ωB97X-D3(BJ) gives gaseous Hf(NMe2)3(OSiH3)⁺ (doublet, cation of: tris(dimethylamido)(siloxo)hafnium) a Hirshfeld charge on Hf of 0.82 e, a lowest Hirshfeld group charge among the N(CH3)2 ligands of -0.03 e, a maximum dimethylamido ligand charge (Hirshfeld) of 0.41 e, a HPA charge on the siloxo ligand of -0.21 e, a Hirshfeld atomic spin population of hafnium of -0.01 and a lowest Hirshfeld spin population of any NMe2 ligand of 0.03.